Computed values

Task: estimate the WC result for NiAl (C2/m, monoclinic).
Answer: N(E) within ~0.4 eV of E_F 0.433 states/eV per atom

Q: What does PBEsol give for the neutral Se vacancy (7-fold site) in MnK6Se4 (P6_3mc, hexagonal) (44-atom cell)?
A: The net spin magnetization integrated over the cell is 20 μ_B and the max. atomic spin moment m_s is 4.149 μ_B.

Q: What does r2SCAN give for GaInSe3 (R3c, rhombohedral)?
A: The N(E) within ~0.4 eV of E_F is 0.026 states/eV per atom.

Q: What does PBE give for the (110) surface plane of NiFe2Ru (P4/mmm, tetragonal) (6.3 Å film) (remark: doubtful: it includes the strain energy of another functional's geometry)?
A: The surface formation energy is 2.33 J m-2.

Task: estimate the PBE result for Sn3GeF8 (C2, monoclinic).
Answer: ε(0) 17.4

Q: What does PBE+D3(BJ) give for the (11-20) surface plane of CdSnSbBi (R3m, rhombohedral) (4.7 Å film)?
A: The ionization potential is 4.52 eV.

Task: estimate the r2SCAN result for the (11-20) surface plane of hexagonal lanthanum oxide (5.9 Å film).
Answer: conduction band minimum below the vacuum level 1.00 eV
Measurements on La2O3 (P-3m1) find an electron affinity of 1.9 eV.

Q: What does LDA+U give for F substituting for O in TiO2 (Fd-3m) (25% F)?
A: The net spin magnetization integrated over the cell is 1 μ_B and the max. atomic spin moment m_s is 0.379 μ_B.

Task: estimate the r2SCAN result for the (001) surface plane of orthorhombic platinum silicide (Pnma, orthorhombic) (14.8 Å film).
Answer: surface formation energy 1.60 J m-2

Task: estimate the PBEsol result for the (010) surface plane of YGdGe2 (Amm2, orthorhombic) (4.3 Å film).
Answer: surface formation energy 1.79 J m-2

Q: What does PBE give for Al replacing Si (site 2 of 3) in a sheet of Si3H (1 in 24) (remark: doubtful: the moment doesn't fit the electron count, so bands are partly filled on this k-mesh)?
A: The net spin magnetization integrated over the cell is 0.554 μ_B and the max. atomic spin moment m_s is 0.089 μ_B.

Q: What does PBEsol give for GaScY2N4 (R3m, rhombohedral)?
A: The lattice constant a is 3.288 Å and the lattice constant c is 31.43 Å.

Task: estimate the PBEsol result for MgZnSi2O6 (R3).
Answer: average volume per atom 8.9 Å3/atom

Q: What does PBE+D3(BJ) give for the (11-20) surface of In2NAs (P3m1) (7.7 Å film) (remark: doubtful: it includes the strain energy of another functional's geometry)?
A: The surface formation energy is 0.43 J m-2.

Task: estimate the PBE result for Si substituting for Al in OsAl2 (I4/mmm) (under -1.6% of biaxial strain in the (001) plane, 1 in 32).
Answer: lattice constant a 3.133 Å, lattice constant c 8.417 Å, average distance from the impurity site to the 14 nearest atoms 2.790 Å and relative change in mean atomic volume -0.276 %

Task: estimate the PBE+D3(BJ) result for a 2D slab of BiSbTe3 (C2/m, monoclinic) (1 layer).
Answer: hole conductivity effective mass (directional harmonic mean) 0.260 m_0